| Crystal | Symmetry | System | Method | Result |
|---|---|---|---|---|
| ordered PbS0.2Te0.8 | #139 | pressurized to 2 GPa | GGA-PBE | mean electron mass 0.18 m_e |
| LuSc2AlN4 | I4/mmm | at 6 GPa | r2SCAN+D3(BJ)-ATM | volume 11 Å³/atom |